First-principles data

LaScRhSi2 (No. 119) was studied in HSE06 hybrid DFT, where its electronic DOS in a window of about ±0.2 eV centered on the Fermi energy equals 0.396 states/eV per atom. Within optB88-vdW, NbPt3 (No. 123) is found to have an electronic DOS in a window of about ±0.2 eV centered on the Fermi energy of 0.842 states/eV per atom and an average v_F of 5.220 10⁵ m/s. Within BEEF-vdW, CaZnGeH (No. 129) (remark: doubtful: it relaxed to a cell whose proportions differ from the given one's by over 8%) is found to have an electronic DOS in a window of about ±0.2 eV centered on the Fermi energy of 0.266 states/eV per atom. La2BiSb (No. 123) was studied in DFT (PBEsol), where its electronic DOS in a window of about ±0.2 eV centered on the Fermi energy equals 0.136 states/eV per atom, its VRH shear modulus G equals 29.76 GPa, its VRH Young's modulus equals 75.65 GPa, its C11 equals 92.93 GPa, its C12 equals 58.48 GPa and its C13 equals 13.29 GPa. AlB2-type HfB2 (P6/mmm) was studied in rVV10, where its electronic DOS in a window of about ±0.2 eV centered on the Fermi energy equals 0.096 states/eV per atom. Within r2SCAN meta-GGA, In2Al2AsN3 (No. 156) is found to have an electronic DOS in a window of about ±0.2 eV centered on the Fermi energy of 0.138 states/eV per atom. VNi2Si2 (No. 139) was studied in r2SCAN+rVV10, where its electronic DOS in a window of about ±0.2 eV centered on the Fermi energy equals 0.305 states/eV per atom, its spin polarization near E_F equals -55.49 % and its highest spin magnetic moment among all atomic sites equals 1.069 μ_B. RuIr3 (Pmmm) was studied in optB86b-vdW, where its electronic DOS in a window of about ±0.2 eV centered on the Fermi energy equals 0.905 states/eV per atom and its average v_F equals 5.770 10⁵ m/s. Within HSE06 hybrid DFT, AuCu2In (No. 47) (constrained to the AuAg2In lattice) is found to have an electronic DOS in a window of about ±0.2 eV centered on the Fermi energy of 0.260 states/eV per atom and an average v_F of 13.28 10⁵ m/s. Within SCAN, PdAuIn2 (No. 225) is found to have an electronic DOS in a window of about ±0.2 eV centered on the Fermi energy of 0.245 states/eV per atom and an average v_F of 11.27 10⁵ m/s. Co7In (Fm-3m) was studied in PBEsol+SOC, where its electronic DOS in a window of about ±0.2 eV centered on the Fermi energy equals 1.647 states/eV per atom, its highest spin magnetic moment among all atomic sites equals 1.702 μ_B and its magnitude of the largest atomic orbital magnetic moment equals 0.096 μ_B. Zr2AuP (No. 38) was studied in AM05, where its electronic DOS in a window of about ±0.2 eV centered on the Fermi energy equals 0.686 states/eV per atom and its average v_F equals 3.411 10⁵ m/s.